Computed values

| crystal | case | functional | remark | result |
|---|---|---|---|---|
| dicobalt hexacarbonyl tert-butylacetylene adsorbed on a free sheet of graphene | coverage 0.77 per nm², intact | r2SCAN+rVV10 | not checked against measurements | E_ads (negative for stable adsorption) -0.75 eV |
| RuO4 adsorbate on Si(111) with a complete Si–CH3 termination layer | molecular adsorption, coverage 0.87 nm⁻² | rev-vdW-DF2//r2SCAN+rVV10 | not checked against measurements; the gap nearly closes, so it's sensitive to the cell and method; at best metastable, as a reacted form is lower in r2SCAN+rVV10 | E_ads (negative for stable adsorption) -0.52 eV |
| CH4 adsorbed at the bare (111) facet of Cu2O | molecular adsorption, coverage 0.81 nm⁻² | rev-vdW-DF2//r2SCAN+rVV10 | distant slab atoms move, so it may depend on the cell's size; the surface is metastable, as it has a lower form | E_ads (negative for stable adsorption) -0.24 eV |
| GaEt3 adsorbed on hydroxylated α-Al2O3(0001), with 15.3 bridging OH per nm² | molecular adsorption, coverage 0.73 nm⁻² | rev-vdW-DF2//r2SCAN+rVV10 | not checked against measurements | E_ads (negative for stable adsorption) -1.05 eV |
| WOCl4 on 1 ML fcc-site H preadsorbed on Ru(0001) | molecular adsorption, coverage 0.99 nm⁻² | vdW-DF2 | not checked against measurements | E_ads (negative for stable adsorption) -0.60 eV |
| ZnEt2 adsorbed on bare Ge(100), with buckled dimers (p(2×2)) | coverage 0.78 per nm², intact | RPBE-D3//r2SCAN+rVV10 | the same calculation in r2SCAN+rVV10 missed its lab check; at best metastable, as a reacted form is lower in r2SCAN+rVV10 | E_ads (negative for stable adsorption) -0.80 eV |
| HF on the silanol-free α-quartz SiO2(0001) surface terminated by Si–O–Si bridges | molecular adsorption, coverage 0.70 nm⁻² | RPA@PBEsol//r2SCAN+rVV10 | not checked against measurements | E_ads (negative for stable adsorption) -0.16 eV |
| AlCl3 adsorbed on hydroxylated rutile SnO2(110), with 4.7 terminal OH and 4.7 bridging OH per nm² | molecular adsorption, coverage 0.78 nm⁻² | HSE06-D3//r2SCAN+rVV10 | not checked against measurements; depends on the slab's thickness; counts from the monomer, though the vapour can be largely dimers; a bond of the surface opens | E_ads (negative for stable adsorption) -2.45 eV |
| aniline adsorbed on amorphous HfO2 with 6.7 OH per nm² | coverage 0.84 per nm², intact | r2SCAN+rVV10 | not checked against measurements; one small patch, and a learned potential made the glass | E_ads (negative for stable adsorption) -1.37 eV |
| MoO2(acac)2 adsorbed on Mo(110) | acac: acetylacetonate | r2SCAN+rVV10//rev-vdW-DF2 | the same calculation in rev-vdW-DF2 missed its lab check; some starts fell apart, so it may be short-lived | adsorption energy (negative values indicate binding) -6.67 eV; energy of formation from Mo(s), CH4(g), H2O(g) and H2(g) 5.11 eV |
| NH3/Au(111), clean surface | molecular adsorption, coverage 0.86 nm⁻² | rev-vdW-DF2 | the same calculation in r2SCAN+rVV10 missed its lab check; the real surface's reconstruction is left out | E_ads (negative for stable adsorption) -0.60 eV |
| HCN* on CH-precovered Ir(111), 5.8 CH nm⁻² | simulation cell of 1.03 nm² in the surface plane | r2SCAN+rVV10//rev-vdW-DF2 | the same calculation in rev-vdW-DF2 missed its lab check on clean surfaces | adsorption energy (negative values indicate binding) -1.13 eV; change in adsorption energy relative to the clean surface (positive = weaker binding) 0.54 eV |
| SiH2I2 adsorbed on freestanding monolayer h-BN | molecular adsorption, coverage 0.74 nm⁻² | rev-vdW-DF2//r2SCAN+rVV10 | not checked against measurements | E_ads (negative for stable adsorption) -0.38 eV |
| adsorption structure of AlCl3 on bare, non-hydroxylated m-WO3(001) | molecular adsorption, coverage 0.92 nm⁻² | ωB97M-V//r2SCAN+rVV10 | not checked against measurements; counts from the monomer, though the vapour can be largely dimers | E_ads (negative for stable adsorption) -2.04 eV |
| adsorbed CH3C(CH2)NH2 on β-phase Mo2N(001) with a mixed Mo–N termination | - | optB88-vdW//rev-vdW-DF2 | the same calculation in rev-vdW-DF2 missed its lab check | adsorption energy (negative values indicate binding) -2.15 eV; formation energy referenced to gas-phase CH4, NH3 and H2 1.07 eV |
| CoH(PF3)4 on the Al/Co-terminated (110) surface of CoAl at an initial PF3 coverage of 1.9 nm⁻² | simulation cell of 1.6 nm² in the surface plane | r2SCAN+rVV10//rev-vdW-DF2 | the same calculation in rev-vdW-DF2 missed its lab check on clean surfaces; the slab's lower magnetic state isn't used | adsorption energy (negative values indicate binding) -0.84 eV; change in adsorption energy relative to the clean surface (positive = weaker binding) -0.22 eV |
| pyridine adsorbed on W(110), with half a layer of O in threefold hollows (2×1) | coverage 0.88 per nm², intact | rev-vdW-DF2 | not checked against measurements | E_ads (negative for stable adsorption) -1.16 eV |
| ZrCl4 adsorption on GaN(0001) covered by OH on 0.75 and H2O on 0.25 of the top Ga atoms | molecular adsorption, coverage 0.95 nm⁻² | ωB97M-V//r2SCAN+rVV10 | not checked against measurements; partly dissociated, with a bond stretched by over 18%; the slab has an unscreened polarization field; the surface is metastable, as it has a lower form; at best metastable, as a reacted form is lower in r2SCAN+rVV10 | E_ads (negative for stable adsorption) -2.00 eV |
| HNMe2 adsorbed on Si0.5Ge0.5(100)-(2×1), with one Cl on each dimer atom | molecular adsorption, coverage 0.82 nm⁻² | HSE06-D3//r2SCAN+rVV10 | not checked against measurements; one random arrangement of the alloy; a bond of the surface opens | E_ads (negative for stable adsorption) -0.55 eV |
| B(OiPr)3 adsorbed on bare Cu(111) | molecular adsorption, coverage 0.67 nm⁻² | r2SCAN+rVV10 | this method missed its lab check | E_ads (negative for stable adsorption) -1.07 eV |
| HfI4/α-MoO3(010) adsorption system, bare surface | molecular adsorption, coverage 0.77 nm⁻² | HSE06-D3//r2SCAN+rVV10 | not checked against measurements; the gap nearly closes, so it's sensitive to the cell and method; at best metastable, as a reacted form is lower in r2SCAN+rVV10 | E_ads (negative for stable adsorption) -0.79 eV |
| AlCl3 adsorbed on hydroxylated monoclinic ZrO2(-111) with 4.5 × 10¹⁴ bridging OH per cm² | molecular adsorption, coverage 0.75 nm⁻² | RPA@PBEsol//r2SCAN+rVV10 | not checked against measurements; counts from the monomer, though the vapour can be largely dimers; a bond of the surface opens | E_ads (negative for stable adsorption) -3.46 eV |
| CuI adsorbed on θ-CuAl2(001) with Al termination | - | rev-vdW-DF2 | this method missed its lab check | adsorption energy (negative values indicate binding) -3.19 eV; formation energy, ΔE_form, using solid Cu, HI gas and H2 gas as references -1.53 eV |
| aniline adsorbed on bare β-Ga2O3(010) | molecular adsorption, coverage 0.73 nm⁻² | RPBE-D3//r2SCAN+rVV10 | the surface is metastable, as it has a lower form | E_ads (negative for stable adsorption) -1.80 eV |
| CH3Cl on Si/Ti-terminated Ti5Si3(0001) | - | rev-vdW-DF2 | this method missed its lab check; the program warned about an electronic state; some starts fell apart, so it may be short-lived | adsorption energy (negative values indicate binding) -0.77 eV; formation energy referenced to gas-phase CH4, HCl and H2 0.08 eV |
| RhCl3 adsorbed on the Rh(111) surface | - | rev-vdW-DF2 | this method missed its lab check; some starts fell apart, so it may be short-lived | adsorption energy (negative values indicate binding) -4.92 eV; formation energy, ΔE_form, using solid Rh, HCl gas and H2 gas as references -2.27 eV |
| H2S adsorbed on fluorinated MgO(111), with 13.1 bridging F per nm² | molecular adsorption, coverage 1.09 nm⁻² | r2SCAN+rVV10 | not checked against measurements | E_ads (negative for stable adsorption) -0.14 eV |
| CHF3/hydroxylated bixbyite Y2O3(111), bridging OH density 3.1 nm⁻² | molecular adsorption, coverage 0.52 nm⁻² | HSE06-D3//r2SCAN+rVV10 | not checked against measurements | E_ads (negative for stable adsorption) -0.52 eV |
| atomic I adsorbed on Ni/Si-terminated NiSi(010) (axes b < a < c) | - | rev-vdW-DF2 | this method missed its lab check | adsorption energy (negative values indicate binding) -2.70 eV; ΔE_form (ref. HI(g) and H2(g)) -1.57 eV |
| Mo(NtBu)2(NMe2)2 adsorbed on β-Si3N4(0001) with 6.0 F and 6.0 NH per nm² | molecular adsorption, coverage 0.67 nm⁻² | rev-vdW-DF2//r2SCAN+rVV10 | not checked against measurements | E_ads (negative for stable adsorption) -0.60 eV |
| CH3CH(CH3)NC(CH3)NC(CH3)CH3 on Co/Si-terminated CoSi(100) | - | rev-vdW-DF2 | this method missed its lab check | adsorption energy (negative values indicate binding) -2.72 eV; formation energy referenced to gas-phase CH4, NH3 and H2 5.18 eV |
| GaMe3 adsorbed on bare θ-TaN(0001), ending in Ta | molecular adsorption, coverage 1.12 nm⁻² | vdW-DF2 | the same calculation in r2SCAN+rVV10 missed its lab check; the surface is metastable, as it has a lower form; at best metastable, as a reacted form is lower in r2SCAN+rVV10 | E_ads (negative for stable adsorption) -1.20 eV |